Calculated properties

Q: What does r2SCAN give for Cd4ZnSeTe4 in I-4m2 (-1.5% biaxial strain in the (001) plane)?
A: The energy relative to the unstrained cell is 2.103 meV/atom and the mean in-plane stress, positive in tension is -0.703 GPa.

Q: What does PET-OMAD-S+D3(BJ) (machine-learned potential) give for Ba2Cu2Cd2S5 in C2/m (+2% uniaxial strain along [001], other dimensions held)?
A: The energy relative to the unstrained cell is 2.210 meV/atom and the uniaxial stress, positive in tension is 1.611 GPa.

Task: estimate the PET-MAD-S 1.6+D3(BJ) (machine-learned potential) result for ordered In0.5Al0.5N in R-3m (+1.6% biaxial strain in the (11-20) plane).
Answer: energy relative to the unstrained cell 7.708 meV/atom and mean in-plane stress, positive in tension 7.276 GPa

Task: estimate the LDA result for downeyite (selenium dioxide) (-3% biaxial strain in the (001) plane).
Answer: energy relative to the unstrained cell 6.744 meV/atom and mean in-plane stress, positive in tension -2.946 GPa

Q: What does rev-vdW-DF2 give for GaS (gallium(II) sulfide) in R3m (-1.5% biaxial strain in the (0001) plane)?
A: The energy relative to the unstrained cell is 4.651 meV/atom and the mean in-plane stress, positive in tension is -2.105 GPa.

Q: What does PET-MAD-S 1.6 (machine-learned potential) give for Fr2BaSrF6 in Fm-3m (+1% biaxial strain in the (111) plane)?
A: The energy relative to the unstrained cell is 0.652 meV/atom and the mean in-plane stress, positive in tension is 0.427 GPa.

Task: estimate the LDA result for 1T-PtS2 in P-3m1 (+3% biaxial strain in the (10-10) plane, other dimensions held).
Answer: energy relative to the unstrained cell 15.21 meV/atom and mean in-plane stress, positive in tension 4.696 GPa

Task: estimate the HSE06 result for Ag2CdPbS2Se2 in Fmm2 (+2.4% shear strain between [100] and [010]).
Answer: energy relative to the unstrained cell 0.365 meV/atom and shear stress 0.179 GPa

Q: What does r2SCAN give for InGa2N3 in P3m1 (+1.2% biaxial strain in the (0001) plane)?
A: The energy relative to the unstrained cell is 4.017 meV/atom and the mean in-plane stress, positive in tension is 4.136 GPa.

Task: estimate the PET-OMat-S (machine-learned potential) result for C in Fd-3m (-1.5% uniaxial strain along [110], other dimensions held).
Answer: energy relative to the unstrained cell 4.730 meV/atom and uniaxial stress, positive in tension -17.72 GPa

Q: What does SevenNet-l3i5 (machine-learned potential) give for ordered In0.8Al0.2N in Imm2 (+1.2% uniaxial strain along [010])?
A: The energy relative to the unstrained cell is 0.981 meV/atom and the uniaxial stress, positive in tension is 1.754 GPa.

Q: What does PBEsol give for 21R-silicon carbide in R3m (+3.6% uniaxial strain along [1-100])?
A: The energy relative to the unstrained cell is 18.65 meV/atom and the uniaxial stress, positive in tension is 15.90 GPa.

Task: estimate the r2SCAN result for CsCl-type KH in Pm-3m (+2.4% biaxial strain in the (001) plane, other dimensions held).
Answer: energy relative to the unstrained cell 3.610 meV/atom and mean in-plane stress, positive in tension 1.206 GPa

Q: What does PBEsol give for Cd2Zn3S2Se3 in Imm2 (+0.5% biaxial strain in the (001) plane)?
A: The energy relative to the unstrained cell is 0.234 meV/atom and the mean in-plane stress, positive in tension is 0.323 GPa.

Q: What does r2SCAN give for CdZn2SSe2 in Cm (+1% uniaxial strain along [100])?
A: The energy relative to the unstrained cell is 0.627 meV/atom and the uniaxial stress, positive in tension is 0.858 GPa.

Task: estimate the r2SCAN result for InAl3P2As2 in P-4m2 (+2% uniaxial strain along [110]).
Answer: energy relative to the unstrained cell 2.300 meV/atom and uniaxial stress, positive in tension 1.658 GPa